DFT results

* Si diffusing along the Rh(111)/TiN(111) CSL interface (Ti termination), lattices matched 16:13 by surface cells, in-plane rotation 13.9°, TiN lattice strained to fit by -0.4% and -0.4%: RPBE (remark: the same calculation in r2SCAN missed its lab check; an idealized interface) energy of the substitutional Si above the most stable state of Si there 0.00 eV, energy of the pair of substitutional Si and a vacancy on Rh sites above the most stable state of Si there 1.19 eV
* Si diffusion along the Σ13 (510)[001] symmetric tilt grain boundary in fcc Al: RPBE (remark: the same calculation in r2SCAN missed its lab check) energy of the substitutional Si above the most stable state of Si there 0.00 eV, energy of the pair of substitutional Si and a vacancy on Al sites above the most stable state of Si there 0.22 eV, energy of the Si interstitial or interstitialcy above the most stable state of Si there 0.12 eV
* Si diffusion along the Σ11 (113)[1-10] symmetric tilt grain boundary in fcc Rh: GGA-PBEsol (remark: the same calculation in r2SCAN missed its lab check) energy of the substitutional Si above the most stable state of Si there 0.00 eV, energy of the pair of substitutional Si and a vacancy on Rh sites above the most stable state of Si there 1.59 eV, energy of the Si interstitial or interstitialcy above the most stable state of Si there 1.23 eV
* diffusive transport of silicon along the Σ5[001](310) symmetric tilt GB in tungsten (bcc): r²SCAN (remark: this method missed its lab check) energy of the substitutional Si above the most stable state of Si there 0.07 eV, energy of the Si interstitial or interstitialcy above the most stable state of Si there 0.00 eV